DFT results

[r2SCAN+U] Li2CaPuF8 (I-4): volume per atom = 12.2 Å^3/atom
[DFT (r2SCAN)] Ti6RhPt5 (C2/m): distance between the nearest titanium and rhodium atoms = 2.74 Å, distance between the nearest titanium and platinum atoms = 2.75 Å
[DFT (r2SCAN)] Hf4CoSi (P4/mcc): magnitude of the Co quadrupole coupling constant = 30.9 MHz, position of the highest-frequency peak in the cobalt NQR spectrum = 6.61 MHz, EFG Vzz (Si) = 4.65 ×10²¹ V/m², ηQ(Si) = 0.00
[DFT (r2SCAN)] AlO(OH) (Pmn21): distance between the nearest oxygen and hydrogen atoms = 1.02 Å, distance between the nearest aluminum and oxygen atoms = 1.86 Å
[r2SCAN+U] Fe11Ti5O24 (P1): electron density-of-states effective mass = 10 m₀, effective density of states for electrons at T = 300 K = 8.5e+20 cm⁻³, ΔE to next CB (same spin) = 0.01 eV, spin splitting between the conduction band edges = 0.35 eV, hole density-of-states effective mass = 17 m₀, valence band effective density of states Nv at 300 K = 1.8e+21 cm⁻³
[r2SCAN+SOC] AgCrSe2 (R-3m): anisotropy constant K = -0.090 MJ/m³, magnetocrystalline anisotropy energy = -0.045 meV per magnetic atom
[DFT (r2SCAN)] SrP7 (P21/c): mean Sr Bader volume = 19.3 Å^3, mean P Bader volume = 22.5 Å^3
[DFT (r2SCAN)] Ba2CaCuSb2F14 (C2/c): energy above the convex hull = 68 meV atom⁻¹, cohesive energy Ec = 4.51 eV/atom, density = 4.75 g/cm3, energy of formation including the spin-orbit interaction = -3.137 eV/atom
[DFT (r2SCAN)] Ni4Pt7 (P-1): bulk modulus B = 228 GPa
[DFT (r2SCAN)] Y3PdGa5 (P-62m): reflectance (λ = 450 nm) = 55 %, reflectance (λ = 550 nm) = 56 %, reflectance (λ = 633 nm) = 57 %, reflectance (λ = 650 nm) = 58 %
[DFT (r2SCAN)] Mg6PtAg2 (P-3m1): shear modulus = 27.0 GPa, Young's modulus (Y) = 70.6 GPa, Poisson's ratio (μ) = 0.31, density = 5.52 g/cm3, bulk modulus under hydrostatic loading = 60.4 GPa, universal anisotropy = 2.8
[DFT (r2SCAN)] RbPdIO6 (P312): volume per atom = 16.4 Å^3/atom
[r2SCAN shifted to the HSE06 gap] Ba2CaV2O8 (R-3m): ordinary index no at 589 nm (E ⊥ c) = 1.99, index of refraction along c at a wavelength of 589 nm = 2.03
[DFT (r2SCAN)] Ta2Cr3Ge (P63/mmc): Bader partial charge averaged over Ta sites = 0.74 e, Bader partial charge averaged over Cr sites = -0.13 e, Bader partial charge averaged over Ge sites = -1.10 e
[DFT (r2SCAN)] LiLa5Si4ON10 (P1): elastic tensor component C11 = 279 GPa, elastic tensor component C12 = 106 GPa, elastic tensor component C13 = 102 GPa, elastic tensor component C22 = 229 GPa, elastic tensor component C23 = 80.4 GPa, elastic tensor component C33 = 231 GPa
[DFT (r2SCAN)] CrIrSe4 (P21/c): formation energy per atom = -0.44 eV/atom